DFT results

NiGe (space group P4/nmm, tetragonal) by r2SCAN+rVV10 → calculated VBM–CBM gap 0.00 eV
Y2InSn2 (space group P4/mbm), (100) surface, 15.4 Å film by HSE → calculated VBM–CBM gap 0.00 eV
Au$_{8}$Ag$_{3}$In$_{2}$(110) (space group Cmmm, orthorhombic), film thickness 14.0 Å by HSE → calculated VBM–CBM gap 0.00 eV
HfCo6Zn5, (010) film, about 12 Å thick ({110} on the underlying cubic axes), with Hg for the outermost Zn by HISS → calculated VBM–CBM gap 0.00 eV
ZrPt$_{4}$Pd(010) (space group Cmcm, orthorhombic), film thickness 11.9 Å by r2SCAN+SOC → calculated VBM–CBM gap 0.00 eV
Y$_{3}$Pt$_{2}$Ni, (110)-oriented film, parent-cubic {110} orientation, thickness of about 12 Å, with replacement of the outermost platinum by iridium by GGA-PBEsol → calculated VBM–CBM gap 0.00 eV
BaPdSn$_{3}$, (100)-oriented film, t ≈ 10 Å, outermost Pd atoms replaced with Pt by HISS+SOC → calculated VBM–CBM gap 0.00 eV
BaScSi(100) (space group P4/nmm, tetragonal), film thickness 11.9 Å by GGA-PBEsol → calculated VBM–CBM gap 0.00 eV
Co$_{3}$Pt$_{2}$NiSi$_{3}$(11-20) (space group P3m1, trigonal), film thickness 3.8 Å by r²SCAN → calculated VBM–CBM gap 0.00 eV
Sc$_{5}$SiSe$_{4}$ (space group I4/m, tetragonal) by HSEsol → calculated VBM–CBM gap 0.00 eV
NiZn$_{13}$(110) (space group C2/m, monoclinic), film thickness 12.0 Å by HISS → calculated VBM–CBM gap 0.00 eV
CaBe2Ge2-type ThCo$_{2}$P$_{2}$ by HSE → calculated VBM–CBM gap 0.00 eV
MgPb6S7 (space group C2/m), (100) surface, 12.9 Å film by HSEsol → calculated VBM–CBM gap 1.79 eV
NaFeP (space group P4/nmm) by HSEsol → calculated VBM–CBM gap 0.00 eV
CoTi$_{2}$Se$_{4}$(110) (space group C2/m, monoclinic), film thickness 10.0 Å by GGA-PBEsol → calculated VBM–CBM gap 0.00 eV
Au$_{4}$Si (space group I-42m, tetragonal) by HSEsol → calculated VBM–CBM gap 0.00 eV